monoclinic HfO2(010) between Mo(110) electrodes, Mo atom (bonded to 1 O at 2.16 Å and 8 Mo at 2.61 to 3.13 Å; in the electrode's outer plane) in a stack / r²SCAN ΔSCF (remark: atoms' shifts narrowly missed their lab check; one small model of the interface) / binding energy of the molybdenum 3d5/2 core level from the Fermi energy, calibrated using one experimental line 227.95 eV / relative Mo 3d binding energy (mean line inside the electrode set to zero) -0.19 eV
gas-phase protolysis Ir(MeCp)(chd) + HCl → Ir(chd)Cl + MeCpH, MeCpH: 1-methylcyclopentadiene, chd: 1,3-cyclohexadiene / PW6B95-D3(BJ)//ωB97X-D3(BJ) (remark: the same calculation in ωB97M-V missed its lab check on transition metals' reaction enthalpies) / reaction enthalpy ΔH_r (298 K) 101.7 kJ mol⁻¹
self-trapped holes (a peroxide at charge +2) in amorphous In-Ga oxide (In:Ga = 1:1), mean over sites at the top of the valence band / HSE06 (relaxed in HSE06) (remark: a learned potential made the glass; not checked against measurements, and a related check on crystals missed) / transition level (0/2+) below E_c 1.63 eV / double donor level (1+/2+) below E_c 1.37 eV / donor level (0/1+) below E_c 1.89 eV / transition level (0/2+) above E_v 1.08 eV / double donor level (1+/2+) above E_v 1.34 eV / donor level (0/1+) above E_v 0.82 eV
isolated neutral Ar–Fe atom pair, energies in the center-of-mass system, classical scattering by the repulsive branch of the lowest state identified / scalar-relativistic LDA (remark: not checked against measurements) / momentum-transfer cross section at 100 eV 3.03 Å² / momentum-transfer cross section at 300 eV 1.79 Å² / momentum-transfer cross section at 1000 eV 0.944 Å² / momentum-transfer cross section at 3000 eV 0.446 Å²
amorphous Ga-Zn oxide (Ga:Zn = 1:2), O atom (bonded to 4 Zn at 1.95 to 2.02 Å), defect-free, quenched sample 2 / r²SCAN with semicore states (remark: such values missed their lab check; a learned potential made the glass) / C_Q (e²qQ/h) of ¹⁷O 3.97 MHz
amorphous Hf2Si2O5N2, reaction Si-O + HF → Si-F + H-O of one molecule with one Si-O bond, at one 1.64 Å bond picked for a low transition state and for a low product, with the attacked Si bonded to 3 O and 1 N, and the leaving O to 1 Si and 2 Hf at angles of 90° and 138° to the bond / r²SCAN+rVV10 (remark: a learned potential made the glass) / calculated zone-center band gap of the bare supercell before adding the molecule 3.23 eV / calculated Γ-point band gap of the supercell in the pre-reaction complex 3.25 eV
clean (110) facet of Mo, reaction EtOH → OEt* + H* (by O-H scission; EtOH = ethanol), 1.12 nm² supercell / r²SCAN+rVV10 / O–H separation at the saddle point for the bond that breaks 1.18 Å / TS imaginary frequency (lower bound) 1156 1/cm / zero-point energy correction to the transition-state energy relative to the separated reactants -0.16 eV
clean (111) facet of Pt, reaction Ru(tmm)(CO)3 → Ru(tmm)(CO)2* + CO* (Ru(tmm)(CO)3 = tricarbonyl(trimethylenemethane)ruthenium), 1.07 nm² supercell / r²SCAN+rVV10 (remark: this method missed its lab check on barriers; its electronic state is in doubt; the adsorbed molecule has a nearly broken bond) / ΔE‡ (from the adsorbed state) 0.27 eV